First-principles data

Within r²SCAN, InAs (F-43m) with S on 3.12% of the As sites (5.6×10²⁰ cm⁻³) (periodic array of neutral dopants, at the undoped r2SCAN+rVV10 lattice, no spin-orbit coupling) (remark: not checked against measurements) is found to have a number of free electrons donated by each dopant atom of 1.